{"formula": "hexagonal ScNi2Se3F", "sg": "No. 187", "case": "at the lattice parameters of ScZn2Se3F", "xc": "PBEsol", "D(E) averaged from about 0.2 eV below to about 0.2 eV above EF [states/eV per atom]": 0.735}
{"formula": "hexagonal KBa6Sc", "sg": "No. 187", "xc": "PBE", "D(E) averaged from about 0.2 eV below to about 0.2 eV above EF [states/eV per atom]": 1.996}
{"formula": "cubic HfV", "sg": "No. 221", "xc": "PBEsol", "remark": "not the ground state", "D(E) averaged from about 0.2 eV below to about 0.2 eV above EF [states/eV per atom]": 1.739, "mean magnitude of the group velocity on the Fermi surface [10⁵ m/s]": 3.133, "spin polarisation of the electronic states near the Fermi level [%]": -12.77, "max. atomic spin moment ms [μB]": 1.243}
{"formula": "rhombohedral Hg", "sg": "No. 166", "xc": "PBEsol", "D(E) averaged from about 0.2 eV below to about 0.2 eV above EF [states/eV per atom]": 0.274, "mean magnitude of the group velocity on the Fermi surface [10⁵ m/s]": 13.06}
{"formula": "tetragonal RbSr3AsSe2", "sg": "No. 123", "case": "-3% (001) biaxial strain, out-of-plane dimension fixed", "xc": "PBEsol", "D(E) averaged from about 0.2 eV below to about 0.2 eV above EF [states/eV per atom]": 0.242, "E_strained − E_unstrained [meV atom⁻¹]": 18.62, "average in-plane stress (σxx + σyy)/2 (tensile > 0) [GPa]": -2.802}
{"formula": "ScGe2InTe5", "sg": "P3m1", "case": "at 2 GPa", "xc": "rSCAN", "D(E) averaged from about 0.2 eV below to about 0.2 eV above EF [states/eV per atom]": 0.377}
{"formula": "tetragonal In", "sg": "No. 141", "xc": "WC", "D(E) averaged from about 0.2 eV below to about 0.2 eV above EF [states/eV per atom]": 0.534, "mean magnitude of the group velocity on the Fermi surface [10⁵ m/s]": 13.07}
{"formula": "orthorhombic ordered Hf0.6Zr0.4N", "sg": "No. 71", "case": "uniaxially strained by -3% along [010]", "xc": "rev-vdW-DF2", "D(E) averaged from about 0.2 eV below to about 0.2 eV above EF [states/eV per atom]": 0.285}
{"formula": "tetragonal TiS2", "sg": "No. 137", "case": "under an applied pressure of 8 GPa", "xc": "PBEsol", "remark": "doubtful", "D(E) averaged from about 0.2 eV below to about 0.2 eV above EF [states/eV per atom]": 0.108}
{"formula": "rock-salt ScBi", "case": "uniaxially strained by +0.5% along [111]", "xc": "r²SCAN", "D(E) averaged from about 0.2 eV below to about 0.2 eV above EF [states/eV per atom]": 0.153, "mean magnitude of the group velocity on the Fermi surface [10⁵ m/s]": 6.297, "E_strained − E_unstrained [meV atom⁻¹]": -0.070, "uniaxial stress σ (positive in tension) [GPa]": 0.316}
{"formula": "T′-La2CuO4", "sg": "I4/mmm", "case": "+1.5% uniaxial strain along [100]", "xc": "LAK", "remark": "doubtful", "D(E) averaged from about 0.2 eV below to about 0.2 eV above EF [states/eV per atom]": 0.106}
{"formula": "Cu", "sg": "Fm-3m", "xc": "PBEsol", "D(E) averaged from about 0.2 eV below to about 0.2 eV above EF [states/eV per atom]": 0.287, "mean magnitude of the group velocity on the Fermi surface [10⁵ m/s]": 11.27, "GH [GPa]": 65.74, "VRH-averaged elastic modulus E [GPa]": 175.5, "elastic tensor component C11 [GPa]": 220.9, "elastic tensor component C12 [GPa]": 154.9, "observed": "shear modulus = 48.3 GPa (293 K, 99.9% purity), Young's modulus = 120 GPa (hard drawn), C11 = 168.4 GPa (cubic, single crystal, 298 K), C12 = 121.4 GPa (cubic, single crystal, 298 K)"}
{"formula": "orthorhombic ordered Sn0.5Ge0.5Te", "sg": "No. 31", "case": "-2.25% (010) biaxial strain, out-of-plane dimension fixed", "xc": "PBE", "remark": "doubtful", "D(E) averaged from about 0.2 eV below to about 0.2 eV above EF [states/eV per atom]": 0.057}
{"formula": "hexagonal ZnY6Ag", "sg": "No. 187", "xc": "PBE", "D(E) averaged from about 0.2 eV below to about 0.2 eV above EF [states/eV per atom]": 1.240}
{"formula": "SnTiN2", "sg": "R-3m", "case": "at 15 GPa", "xc": "LAK", "D(E) averaged from about 0.2 eV below to about 0.2 eV above EF [states/eV per atom]": 0.157, "mean magnitude of the group velocity on the Fermi surface [10⁵ m/s]": 2.753}
{"formula": "orthorhombic WRuO4", "sg": "No. 65", "case": "+2% (010) biaxial strain, out-of-plane dimension fixed", "xc": "rev-vdW-DF2", "D(E) averaged from about 0.2 eV below to about 0.2 eV above EF [states/eV per atom]": 0.494}
{"formula": "hexagonal Ga2BiBr", "sg": "No. 187", "case": "at the lattice parameters of Ga2BiI", "xc": "revPBE", "D(E) averaged from about 0.2 eV below to about 0.2 eV above EF [states/eV per atom]": 0.241}
{"formula": "TaNbN2", "sg": "P-3m1", "case": "+0.75% shear strain between [1-100] and [0001]", "xc": "PBEsol", "D(E) averaged from about 0.2 eV below to about 0.2 eV above EF [states/eV per atom]": 0.204, "E_strained − E_unstrained [meV atom⁻¹]": 0.407, "shearing stress [GPa]": 1.665}
{"formula": "trigonal ordered PtS0.5Se1.5", "sg": "No. 156", "case": "+2.4% strain along [11-20], no Poisson relaxation", "xc": "PBE+D3(BJ)", "remark": "doubtful", "D(E) averaged from about 0.2 eV below to about 0.2 eV above EF [states/eV per atom]": 0.206}
{"formula": "tetragonal FeCoB2", "sg": "No. 119", "case": "uniaxially strained by -1% along [100]", "xc": "PBEsol", "D(E) averaged from about 0.2 eV below to about 0.2 eV above EF [states/eV per atom]": 0.566, "spin polarisation of the electronic states near the Fermi level [%]": -42.61, "max. atomic spin moment ms [μB]": 1.470, "E_strained − E_unstrained [meV atom⁻¹]": 0.744, "uniaxial stress σ (positive in tension) [GPa]": -3.126}
{"formula": "orthorhombic Ti3Al5", "sg": "No. 47", "xc": "r²SCAN", "D(E) averaged from about 0.2 eV below to about 0.2 eV above EF [states/eV per atom]": 0.532}
{"formula": "CoN2", "sg": "P-3m1", "case": "on the lattice of CoO2", "xc": "r²SCAN", "D(E) averaged from about 0.2 eV below to about 0.2 eV above EF [states/eV per atom]": 1.078, "mean magnitude of the group velocity on the Fermi surface [10⁵ m/s]": 2.957}
{"formula": "tetragonal TaCoNiAl", "sg": "No. 99", "xc": "LDA", "D(E) averaged from about 0.2 eV below to about 0.2 eV above EF [states/eV per atom]": 0.672, "mean magnitude of the group velocity on the Fermi surface [10⁵ m/s]": 3.536}
{"formula": "hexagonal NbWTe4", "sg": "No. 187", "case": "+3% strain along [1-100], no Poisson relaxation", "xc": "PBE", "D(E) averaged from about 0.2 eV below to about 0.2 eV above EF [states/eV per atom]": 0.549}
{"formula": "PtPdGe2", "sg": "P21/m", "case": "-3% uniaxial strain along [010]", "xc": "PBEsol", "D(E) averaged from about 0.2 eV below to about 0.2 eV above EF [states/eV per atom]": 0.257, "E_strained − E_unstrained [meV atom⁻¹]": 4.026, "uniaxial stress σ (positive in tension) [GPa]": -2.434}
{"formula": "monoclinic Ga2Al2N3As", "sg": "No. 6", "case": "uniaxially strained by +1% along [100]", "xc": "PBE", "D(E) averaged from about 0.2 eV below to about 0.2 eV above EF [states/eV per atom]": 0.061}
{"formula": "Sr2IrO4", "sg": "I4/mmm", "case": "at 6 GPa", "xc": "r2SCAN+rVV10", "D(E) averaged from about 0.2 eV below to about 0.2 eV above EF [states/eV per atom]": 0.502}
{"formula": "tetragonal Na2BaNBr", "sg": "No. 123", "xc": "r²SCAN", "D(E) averaged from about 0.2 eV below to about 0.2 eV above EF [states/eV per atom]": 0.252}
{"formula": "trigonal Ge2PbC3", "sg": "No. 156", "case": "-2.25% strain along [0001], no Poisson relaxation", "xc": "PBEsol", "D(E) averaged from about 0.2 eV below to about 0.2 eV above EF [states/eV per atom]": 0.137, "E_strained − E_unstrained [meV atom⁻¹]": 6.847, "uniaxial stress σ (positive in tension) [GPa]": -6.696}
{"formula": "hexagonal TaNbCN", "sg": "No. 186", "case": "(0001) in-plane biaxial strain of -1.6%", "xc": "LAK", "D(E) averaged from about 0.2 eV below to about 0.2 eV above EF [states/eV per atom]": 0.286}
{"formula": "LuAuSn", "sg": "F-43m", "case": "+0.8% uniaxial strain along [001]", "xc": "PBE", "D(E) averaged from about 0.2 eV below to about 0.2 eV above EF [states/eV per atom]": 0.080, "E_strained − E_unstrained [meV atom⁻¹]": 0.429, "uniaxial stress σ (positive in tension) [GPa]": 0.702}
{"formula": "tetragonal CrN", "sg": "No. 139", "xc": "PBE", "D(E) averaged from about 0.2 eV below to about 0.2 eV above EF [states/eV per atom]": 0.623, "mean magnitude of the group velocity on the Fermi surface [10⁵ m/s]": 3.192}